{"formula": "H at the asymmetric grain boundary (Σ75, 52.2°, (3 -4 0)/(2 -11 10)) in face-centered cubic Cu", "case": "energetically lowest configuration sampled, 2.09 solute atoms per square nanometre", "xc": "GGA-PBEsol", "remark": "not checked against measurements; the solute changed the boundary's structure; may depend on the cell's size", "segregation energy from its most stable site in bulk Cu (negative if bound) (mean per solute atom) [eV]": -0.31}